At the WC level, Al4W2Mo3 (space group #164) shows a theoretical band gap of 0.00 eV.

According to mBEEF, TiTaFeCo (space group F-43m) (-1% biaxial strain in the (001) plane) has a density of states within about 0.2 eV of the Fermi level of 0.617 states/eV per atom, a mean Fermi velocity of 3.522 10⁵ m/s, a spin polarisation near the Fermi level of 54.60 %, a largest spin moment on one atom of 1.391 μB, an energy relative to the unstrained cell of 3.376 meV/atom and a mean in-plane stress, positive in tension of -3.352 GPa.

At the DFT (LDA) level, ScCuZnAl (space group #216) shows a density of states within about 0.2 eV of the Fermi level of 0.278 states/eV per atom and a mean Fermi velocity of 8.175 10⁵ m/s.

At the hybrid DFT (HSE06) level, hexagonal close-packed lutetium (-1.5% uniaxial strain along [11-20]) shows a lowest optical phonon at the zone centre (negative if imaginary) of 63.26 cm⁻¹.

At the hybrid DFT (HSE06) level, Sr3ZnO4 (space group #38) shows a theoretical smallest direct gap of 3.355 eV and a median energy of the optical transitions of 9.750 eV.

According to DFT-PBEsol, Mg4PdPt2 (space group R-3m) has a theoretical band gap of 0.00 eV.

At the vdW-DF2 level, Cr2ZrS4 (space group #12) (spins ferromagnetic) shows a net moment of 0.90 μB per atom.

At the DFT (r2SCAN) level, CsRbAgBi (space group #40) shows a volume of 42.4 Å³ per atom.